Computed values

1. reaction Rh(EtCp)(cod)* → Rh(cyclo[CCH2CH2CHCHCH2CH2CH])(EtCp)* + H* on Rh(211), cod: 1,5-cyclooctadiene: RPBE//rev-vdW-DF2 apparent activation barrier, referenced to the gas-phase reactant 0.92 eV